r2SCAN gives Al3PAsSb (C222) (-3% uniaxial strain along [010]) a lattice parameter along the a axis of 5.832 Å, a lattice constant b of 16.80 Å, a unit-cell edge length c of 5.833 Å, a crystallographic density Dx of 3.587 g/cm³, a mean NN distance of 2.450 Å and a minimum first-shell coordination distance d_min of Sb of 2.601 Å. r2SCAN predicts that orthorhombic NiSbO2 (C2221) (ε_[100] = +2%, uniaxial) has a lattice parameter along the a axis of 5.275 Å, a lattice constant b of 8.541 Å, a unit-cell edge length c of 4.872 Å, a crystallographic density Dx of 6.429 g/cm³, a mean NN distance of 2.018 Å and a minimum first-shell coordination distance d_min of O of 2.016 Å. r2SCAN predicts that rhombohedral Mo2C (R-3m) has a lattice parameter along the a axis of 2.978 Å, a unit-cell edge length c of 14.49 Å, a crystallographic density Dx of 9.126 g/cm³ and a mean NN distance of 2.115 Å. When Mo2C (hexagonal, P63/mmc) is measured, the density is 9.12 g/cm³ (theoretical (fully dense)). r2SCAN gives tetragonal Pt2IrTi (P4/mmm) a lattice parameter along the a axis of 3.861 Å, a unit-cell edge length c of 3.952 Å, a crystallographic density Dx of 17.76 g/cm³, a mean NN distance of 2.730 Å and an average distance d_avg from Pt to the 12 nearest atoms of 2.752 Å. r2SCAN gives rock-salt CrN a lattice parameter along the a axis of 4.184 Å, a crystallographic density Dx of 5.986 g/cm³, a mean NN distance of 2.092 Å and an average distance d_avg from Cr to the 6 nearest atoms of 2.092 Å. In experiments on it, a = 4.149 Å (face centred cubic) and the density is 6.1 g/cm³ (NaCl type, X-ray density, X-ray powder diffraction). r2SCAN predicts that ScGaAl2N4 (Pm) (-0.5% biaxial strain in the (100) plane) has a lattice parameter along the a axis of 5.101 Å, a lattice constant b of 3.207 Å, a unit-cell edge length c of 5.636 Å, a crystallographic density Dx of 4.046 g/cm³, a mean NN distance of 1.910 Å and a minimum first-shell coordination distance d_min of N of 1.845 Å. r2SCAN gives monoclinic MoWSiGe3 (Cm) (ε_[100] = -1%, uniaxial) a lattice parameter along the a axis of 8.650 Å, a lattice constant b of 3.298 Å, a unit-cell edge length c of 6.593 Å, a crystallographic density Dx of 10.01 g/cm³, a mean NN distance of 2.621 Å and a minimum first-shell coordination distance d_min of Ge of 2.592 Å. r2SCAN predicts that monoclinic SnZnAu2SeTe3 (Cm) has a lattice parameter along the a axis of 8.740 Å, a lattice constant b of 8.785 Å, a unit-cell edge length c of 7.645 Å, a crystallographic density Dx of 7.159 g/cm³, a mean NN distance of 2.617 Å and a lattice parameter β (conventional cell) of 124.7 degrees.